DFT results

SrCu2SiSe2Te2 in C2 was studied in hybrid DFT (HSE06), where its mean distance d_avg of the 12 nearest atoms from the Sr site equals 3.535 Å.